DFT results

MoSiC$_2$ [R3m, No. 160], neutral native molybdenum interstitial (Mo$_{\mathrm{i}}$), 28-atom cell, from the pure elements; MACE-MPA-0 (machine-learned potential); formation energy: 1.9 eV
Hf$_2$ZrS$_6$, neutral sulfur monovacancy (V$_{\mathrm{S}}$) (next to 2 Hf and 1 Zr) in a sheet, 27-atom cell, from the pure elements; PET-OMat-S (machine-learned potential); formation energy: 3.1 eV
Hg$_2$ZnTe$_3$ [C2, No. 5], neutral zinc-on-mercury antisite defect (Zn$_{\mathrm{Hg}}$), 24-atom cell, from the pure elements; PBE+D3(BJ) (remark: doubtful: it includes the strain energy of another functional's geometry); formation energy: -0.3 eV
Zr$_3$Te$_2$S [R32, No. 155], neutral native zirconium interstitial (Zr$_{\mathrm{i}}$), 24-atom cell, from the pure elements; PBE (remark: doubtful: the reference from which the result counts may be unsound); formation energy: 3.9 eV
WMo$_3$S$_2$Se$_6$ [P3m1, No. 156], neutral selenium monovacancy (V$_{\mathrm{Se}}$) (site 4 of 6), 36-atom cell, from the pure elements; optB86b-vdW (remark: doubtful: it includes the strain energy of another functional's geometry); formation energy: 2.7 eV
YScSi$_2$O$_7$ [C2, No. 5], neutral oxygen monovacancy (V$_{\mathrm{O}}$) (site 2 of 4), 33-atom cell, from the pure elements; r2SCAN; formation energy: 6.4 eV
A15 Ti$_3$Ir, neutral titanium-on-iridium antisite defect (Ti$_{\mathrm{Ir}}$), 32-atom cell, Ti-rich; rev-vdW-DF2 (remark: doubtful: it includes the strain energy of another functional's geometry); formation energy: 0.6 eV
maldonite (Au$_2$Bi), neutral gold monovacancy (V$_{\mathrm{Au}}$), 24-atom cell, Bi-rich; PET-MAD-S 1.6 (machine-learned potential); formation energy: 0.5 eV
TiWAl$_6$ [C2/m, No. 12], neutral nitrogen interstitial (N$_{\mathrm{i}}$), 24-atom cell, from the pure elements; PBE; formation energy: 0.2 eV
SrRuO$_3$ (SRO) [Cmcm, No. 63], neutral strontium monovacancy (V$_{\mathrm{Sr}}$), 30-atom cell, from the pure elements; optB88-vdW (remark: doubtful: it includes the strain energy of another functional's geometry); formation energy: 5.9 eV
ordered Zr$_{0.75}$Ti$_{0.25}$C [Pm-3m, No. 221], neutral titanium-on-zirconium antisite defect (Ti$_{\mathrm{Zr}}$), 32-atom cell, from the pure elements; LDA (remark: doubtful: it includes the strain energy of another functional's geometry); formation energy: 0.7 eV
SnGeSi$_2$O$_8$ [C2, No. 5], neutral germanium-on-silicon antisite defect (Ge$_{\mathrm{Si}}$), 24-atom cell, from the pure elements; PBEsol; formation energy: 3.5 eV